Computed values

The reaction In* + 3 F* + HCl(g) → In vacancy + InF2Cl(g) + HF(g) at a top In atom (originally bonded to 6 F) on (01-12) facet of InF3 (surface unit cell of 1.17 nm²) was studied in HSE06-D3(BJ)//r2SCAN+rVV10 (remark: r2SCAN+rVV10 missed its lab check on which materials etch), where its overall reaction energy, normalized per atom removed equals 4.14 eV.
gaseous TiCl(NH2)2⁻ (anion of: diamidochlorotitanium) was studied in ωB97M-V//ωB97X-D3(BJ) (remark: a ground state's spin is unsure), where its spin multiplicity of the ground state equals 3.
the conversion of Al(iPr2AMD)(CH3)2* to Al(CH3)2* and iPr2AMD* on NiAl(110) with both Al and Ni in the terminating layer (iPr-amd: N,N'-diisopropylacetamidinate) was studied in rev-vdW-DF2, where its Al–N distance in the transition state, breaking bond equals 2.84 Å, its modulus of the imaginary harmonic frequency of the transition structure on a rigid slab equals 68 cm-1, its net adsorbate charge at the transition state from Bader analysis equals -0.40 e and its zero-point energy correction to the forward activation energy equals 0.01 eV.
Within r2SCAN-D4//ωB97X-D3(BJ), the gas-phase dissociation InMe2(NHtBu) → InMe(NHtBu) + CH3 (remark: not checked against measurements) is found to have a D_0 of 2.44 eV.
Within r2SCAN, Ru at the Σ13 (510)[001] symmetric tilt grain boundary in bcc Mo (substituting for Mo, 1.32 solute atoms per nm²) is found to have a minimum Ru-Mo distance of 2.52 Å, a QTAIM (Bader) atomic charge of the Ru solute of -0.89 e and a change in grain boundary normal expansion with respect to the clean boundary of -0.02 Å.
Within PW6B95-D3(BJ)//ωB97X-D3(BJ), the reactant complex of the gas-phase reaction MoF6 + cyclo[NHSiH2NHSiH2] → Mo(cyclo[NSiH2NHSiH2])F5 + HF (singlet; second reactant: a molecular model of a silazane ring of two Si; surface modeled: silicon nitride) (remark: not checked against measurements; a structure keeps a stray imaginary mode) is found to have a H_rel (298 K, separated reactants as zero) of -39.4 kJ mol⁻¹.
Within r2SCAN + SOC, SrIr2B2 (space group Fddd) (r2SCAN structure, axes a < b < c) is found to have a (ρ₀λ)_a, constant mean free path of 48.0 ×10⁻¹⁶ Ω m², a b-axis ρ₀λ figure of merit in the constant-mean-free-path approximation of 27.9 ×10⁻¹⁶ Ω m², a ρ₀λ product along c (constant mean free path approximation) of 73.3 ×10⁻¹⁶ Ω m² and a constant-mean-free-path ρλ (harmonic mean over the three principal axes) of 42.6 ×10⁻¹⁶ Ω m².
β-Ga2O3 (space group C2/m) doped with 9.5×10²⁰ cm⁻³ Ta substituting for 2.5% of the Ga (r2SCAN cell dimensions of the dopant-free crystal, periodic neutral dopants on 6-coordinate sites with O ligands, spin-orbit effects excluded) was studied in TASK on r2SCAN geometries (remark: not checked against measurements), where its E_F − E_CBM of the pure host at equal electron concentration with a homogeneous compensating background charge equals 0.976 eV.
Ti at the Σ9 (221)[1-10] symmetric tilt grain boundary in fcc Cu (solute concentration per unit boundary area: 1.3 nm⁻²) was studied in RPBE (remark: the same calculation in r2SCAN missed its lab check), where its lowest segregation energy E_seg,min with respect to the most stable solute site in bulk Cu (negative if bound) equals -0.16 eV.
The reaction AlI2* + F* → Al vacancy + AlFI2(g) at a top Al atom (originally bonded to 5 F) on amorphous AlF3 (surface unit cell of 1.39 nm²) was studied in HSE06-D3(BJ)//r2SCAN+rVV10 (remark: not checked against measurements; one site of one small amorphous model), where its energy cost of releasing the etch product from the surface into the gas phase equals 3.62 eV.
The band of the antisymmetric N-H stretch of weakly hydrogen-bonded NH2 bonded to Si (one mode per cell) at the reacting site after the step N-H* + SiMe2(NMe2)2 → N-SiMe(NMe2)2* + CH4 on (0001) surface of β-Si3N4 bearing 6.0 NH2 and 6.0 NH per square nanometer (1.5 nm² supercell) was studied in r2SCAN+rVV10 (remark: such values missed their lab check in r2SCAN+rVV10; the product may have lower forms), where its harmonic vibrational frequency equals 3583 cm-1 and its harmonic frequency with H replaced by D equals 2639 cm-1.
gaseous Ti(NMe2) (name: (dimethylamido)titanium) was studied in binary-encounter-Bethe (BEB) theory on Hartree-Fock orbitals with an ωB97M-V threshold (remark: not checked against measurements; Hartree-Fock's electronic state may differ from DFT's; a ground state's spin is unsure), where its total ionisation cross section σ_ion for 50 eV electrons equals 12.3 Å², its total ionisation cross section σ_ion for 70 eV electrons equals 12.7 Å², its total ionisation cross section σ_ion for 100 eV electrons equals 12.1 Å², its total ionisation cross section σ_ion for 200 eV electrons equals 9.54 Å², its total ionisation cross section σ_ion for 500 eV electrons equals 5.61 Å² and its total ionisation cross section σ_ion for 1000 eV electrons equals 3.41 Å².
Within RPBE, the Σ9 (114)[1-10] symmetric tilt grain boundary in bcc W (remark: the same calculation in r2SCAN missed its lab check) is found to have an E_GB of 2.341 J m-2.
Within r2SCAN-D4//ωB97X-D3(BJ), the gas-phase dissociative electron attachment e⁻ + SiEt(OMe)3 → SiEt(OMe)2 + OCH3⁻ (remark: not checked against measurements) is found to have a thermodynamic threshold energy at 0 K of 3.49 eV.
Within r2SCAN on PBEsol geometries, randomly distributed O interstitials in Al3Ti (space group I4/mmm, #139) (DO22 structure, 6.2 defects/100 lattice sites) is found to have an approximate relative contribution of titanium to the PDOS at E_F of 85 %, an approximate relative contribution of aluminum to the PDOS at E_F of 12 % and an approximate relative contribution of oxygen to the PDOS at E_F of 3 %.
Within RPBE//r2SCAN+rVV10, the reaction Br(g) → Br(surface) on clean TiN(100) surface after uptake of 5.6 Br atoms/nm² (surface unit cell of 0.71 nm²) (remark: not checked against measurements) is found to have a mean differential reaction energy over the range from zero to this coverage of -2.71 eV.
Si–N bond rupture upon H2SO4 attack on the silicon nitride model compound Si(NH2)2(OH)-NHSiH3 in aqueous media (associative mechanism, 3 additional explicit waters, preformed etchant complex at 1 mol/L) was studied in r2SCAN-D4/SMD//B3LYP-D4 (remark: this method missed its lab check), where its Gibbs free energy of association of the separated reactants into the reactant complex at 25 °C equals -35.5 kJ mol⁻¹, its first transition-state free energy with respect to infinitely separated reactants (silicon–oxygen bond formation and hydrogen transfer, 25 °C) equals -25.8 kJ mol⁻¹, its Gibbs free energy at 25 °C of adduct intermediate Int1 referenced to the infinitely separated reactants equals -78.6 kJ mol⁻¹, its Gibbs free energy of TS2 (Si–O bond formation) relative to the separated reactants at 25 °C equals -50.4 kJ mol⁻¹, its relative free energy at 25 °C of the adduct formed as the second intermediate, with the sum of the isolated reactants set to zero equals -67.1 kJ mol⁻¹ and its ΔG(TS3, Si–O cleavage + H transfer) vs. separated reactants at 25 °C equals -60.5 kJ mol⁻¹.
Within transition-state theory on HSE06-D3(BJ)//r2SCAN+rVV10, the reaction MoCl5 → MoCl4* + Cl* at a full inhibitor layer of pivalic acid (bound by tBuCOOH + OH* → C5H9O2* + H2O; 3.6 per nm²) on amorphous Al2O3 surface with an OH density of 7.2 nm⁻² (1.11 nm² periodic slab, gas held at 10 Pa) (remark: not checked against measurements; from a constrained structure, not a true saddle; one patch of a glass that a learned potential made; the slab has a lower form; with estimated vibrations) is found to have a log k (base 10, k in s⁻¹) for the surface reaction from the adsorbed state at 400 °C of -16.4.
the aqueous cleavage of the Si-O bond of SiH-O at a corner of the cage Si4O6, whose other corners bear H (a cluster model of hydrogen silsesquioxane) by HF (3 additional explicit water molecules, 1 M etchant, associative mechanism) was studied in LC-ωPBE-D3(BJ)/SMD//B3LYP-D4 (remark: this method missed its lab check; the change with temperature is unreliable), where its common logarithm of the transition-state theory (TST) rate per bond per second in 1 molar etchant at 80 °C equals 5.5.
Within scalar-relativistic PBE0, the isolated neutral Mo–Pt diatomic system (lowest-lying state found, measured from the free-atom dissociation limit) (remark: not checked against measurements; lacks spin-orbit coupling, which matters here) is found to have an interatomic potential at 1.1 Å of 149.0 eV, an interatomic potential at 1.2 Å of 91.29 eV, an interatomic potential at 1.3 Å of 55.62 eV, an interatomic potential at 1.4 Å of 33.21 eV, an interatomic potential at 1.5 Å of 19.27 eV and an interatomic potential at 1.6 Å of 10.66 eV.
thermal atomic layer deposition of RhAl from RhF6 followed by Al(CH3)3 on the mixed Al/Rh-terminated RhAl(110) surface (doses: 10 Pa for 2 s then 100 Pa for 10 s, with 5 s purges) was studied in a mean-field microkinetic model on r2SCAN+rVV10//rev-vdW-DF2 (worse than guessing on published processes) (remark: this model missed its lab check; saturation is unsure, as dense layers rebuild the surface; self-limited growth, off the film's composition, with solid C favoured; not yet steady; may be a numerical spike), where its net Al loading per cycle at T = 300 °C equals 0.022 atoms/nm² and its net Rh loading per cycle at T = 300 °C equals 0.46 atoms/nm².
A substitutional Si impurity at the N site (Si_N) in AlN (charge 0, spin 1/2, about C1 symmetry, nucleus: Al with 3 N at 1.87 to 1.88 Å and 1 Si at 2.22 Å, 2.22 Å from the atom with the most spin) was studied in HSE06 (remark: the isotropic part lacks core polarization), where its smallest-magnitude principal component of A(²⁷Al) equals -12.5 MHz, its principal ²⁷Al hyperfine coupling of second-largest magnitude equals -15.5 MHz and its ²⁷Al principal hyperfine constant A_ii (largest in magnitude) equals -16.6 MHz.
Within HSE06 on r2SCAN geometries, a Ga atom (bonded to 4 O at 1.81 to 1.92 Å) (the higher in coupling of 2 such) in amorphous In-Ga-Zn oxide (In:Ga:Zn = 1:3:6) (defect-free, quenched sample 4) (remark: such values missed their lab check; a learned potential made the glass; the sign means little, as η is near 1) is found to have a ⁷¹Ga quadrupole coupling constant (C_Q) of 19.6 MHz.
substitutional Nb at a site 4.4 Å below the Ir(111) surface was studied in rev-vdW-DF2 (remark: this method missed its lab check on pure metals), where its Nb_Ir defect formation energy with chemical potentials from solid Nb and solid Ir equals -2.07 eV.
The reaction O-[C3H9Si]* + AlCl3 → O-AlCl2* + [C3H9Si]Cl at a full inhibitor layer of (dimethylamino)trimethylsilane (bound by SiMe3(NMe2) + H* → SiC3H9* + C2H7N; 2.8 per nm²), less one molecule per cell, on amorphous SiO2 surface with an OH density of 4.1 nm⁻² (1.45 nm² surface unit cell) was studied in HSE06-D3(BJ)//r2SCAN+rVV10 (remark: not checked against measurements; one patch of a glass that a learned potential made; the slab has a lower form), where its ΔE_TS (vs. separated reactants) equals 0.10 eV, its activation energy E_a referenced to the adsorbed state equals 1.64 eV, its ΔE, separated reactants → adsorbed products equals -0.63 eV and its ΔE_rxn (separated reactants → separated products) equals -0.56 eV.
Within HSE06, Hg on Mg's site in MgO (space group Fm-3m) (in its lowest form at each charge) (remark: not checked against measurements) is found to have a (2+/+) CTL above the VBM of 0.51 eV, a d(E_T − E_V)/dp, +2/+1 level of -4 meV/GPa and a pressure coefficient of E_C − ε(+2/+1) of 68 meV/GPa.
Within ωB97M-V//ωB97X-D3(BJ), the gas-phase ion-pair formation e⁻ + BH(OH)2 → B(OH)2⁺ + H⁻ + e⁻ (remark: not checked against measurements) is found to have a thermodynamic threshold energy at 0 K of 10.43 eV.
Al-substituted anatase TiO2 with 2 Al on the Ti sublattice and 1 vacancy on the O sublattice per 24 f.u. (lowest-energy configuration in the search, zero-stress geometry, symmetry P2/m) was studied in r2SCAN+rVV10 (remark: not checked against measurements), where its fraction of O character at the top of the valence band equals 0.97 and its titanium character of the conduction-band-edge states equals 0.97.
The reaction Si-O + H2 → Si-H + H-O of one molecule with one Si-O bond in organosilicate glass (SiCOH) with CH3/Si = 2/3 (Si27C18O45H54 model) (a single typical 1.64 Å bond between the attacked Si (bound to 3 O, 1 C) and the leaving O (bound to 2 Si, bond angle 138°)) was studied in PBE0-D3(BJ) on r2SCAN+rVV10 geometries (remark: the glass is a bond-switching model), where its calculated E_g(Γ) before the molecule arrives equals 7.97 eV, its calculated E_g (supercell, Γ, pre-reaction complex) equals 8.02 eV, its calculated Γ-point band gap of the cell at the transition state equals 6.71 eV and its calculated Γ–Γ gap of the periodic cell in the product configuration equals 8.03 eV.
Within HSE06, V_O defect in the interface region of a-Al2O3 on a-InGaZnO4 (z = 5.1 Å into a-Al2O3 (z = 0 at interface 2), bonding neighbors: 3 Al) (remark: one site in one model; one charge is only metastable; includes a wider rearrangement of the stack; not converged with the cell's size; a lower structure may be missing; this method missed its lab check) is found to have a (+2/0) charge transition level above the a-Al2O3 VBM of 3.68 eV and a trap level (+2/0) below E_C of a-Al2O3 of 1.76 eV.
A Zn atom (bonded to 4 O and 1 H; to 4 O without the defect; 1.93 Å from the defect) at an O vacancy holding one H (charge -1; as H on metal; the missing O was bonded to 2 In, 1 Ga and 1 Zn; nearest metals Ga at 1.8 Å, Zn at 1.9 Å, In at 2.3 Å, In at 3.5 Å and In at 3.6 Å) in InGaZnO4 (amorphous, quench rate = 270 K/ps) was studied in LAK on r2SCAN geometries (remark: such values missed their lab check; a learned potential made the glass; metals trap two of the electrons, and in HSE06 such forms are almost never as stable as charge +1; includes a lasting rearrangement of the glass), where its C_Q (e²qQ/h) of ⁶⁷Zn equals 34.4 MHz.
Within PBEsol + Boltzmann transport, YNi4B (space group P6/mmm) (remark: the same calculation in r2SCAN missed its lab check) is found to have a ρ_ph along the a axis at 373 K of 37.2 μΩ·cm, a phonon-limited electrical resistivity along c at 373 K of 12.6 μΩ·cm and an average electrical resistivity over crystal directions at 373 K, phonon scattering only of 22.5 μΩ·cm.